Calculated properties

## Co3Pd2Si5 (space group C2/m)
DFT (PBEsol) results
formation energy per atom: -0.46 eV atom⁻¹

## C₇H₇ClN₂S (space group P1̄), at 2 GPa
SCAN+rVV10 results
remark: doubtful
orientationally averaged effective hole mass (harmonic average): 2.534 m_e

## AlMoNb₂ (space group Immm)
MACE-MPA-0 (machine-learned potential) results
formation energy per atom: -0.16 eV atom⁻¹

## BaO₄Pb₃ (space group Cmmm)
MACE-MPA-0 (machine-learned potential) results
compression modulus: 84 GPa

## CrH₄I₂O₂ (space group Pmna), at 2.5 GPa
rev-vdW-DF2 results
cell volume per atom: 15.0 Å³/atom

## K2TaRuO6 (space group Fm-3m)
DFT (PBEsol) results
remark: not the ground state; doubtful
compression modulus: 195 GPa

## YLuLa2O6 (space group P-3m1)
r2SCAN meta-GGA results
formation energy per atom: -3.54 eV atom⁻¹

## W2Re2S5Te3 (space group P3m1)
r2SCAN+D3(BJ) results
D(E) averaged from about 0.4 eV below to about 0.4 eV above EF: 0.348 states/eV per atom

## RbKCdO2 (space group I4mm), +3% biaxial strain in the (001) plane
mBEEF results
electron effective mass m*: 0.72 m_e

## Bi₂FeO₆Ru (space group P4/mmm), at 20 GPa
r2SCAN+rVV10 results
calculated VBM–CBM gap: 0.00 eV

## Ag₂InSn (space group P2₁/m)
optB86b-vdW results
remark: doubtful: it includes the strain energy of another functional's geometry
formation energy per atom: 0.03 eV atom⁻¹

## TiCuB (space group R3m)
PET-OMat-S (machine-learned potential) results
ΘD (elastic): 547.6 K

## TaMo15 (space group Pm-3m)
r2SCAN meta-GGA results
a-axis length: 6.317 Å
mass per unit volume: 10.68 g cm⁻³
average nearest-neighbor distance: 2.727 Å
shortest Ta–neighbor distance in the first coordination shell: 2.751 Å
d_max from Ta to its first coordination shell: 2.751 Å

## V2CO (space group P63/mmc), +2.4% shear strain between [0001] and [1-100]
PBEsol+DMFT results
largest lasting magnetic moment of any d shell in the paramagnetic regime: 0.197 Bohr magnetons
instantaneous d-shell moment (maximum over sites): 1.765 Bohr magnetons
mass enhancement m*/m: 1.336

## Pt₃V₂ (space group Immm), at 6 GPa
DFT (PBEsol) results
cell volume per atom: 13.8 Å³/atom

## Na₂O₆SeZr (space group R3̄), +1% biaxial strain in the (0001) plane
PET-OMat-S (machine-learned potential) results
strain energy: 1.931 meV/atom
⟨σ∥⟩ (tension positive): 2.704 GPa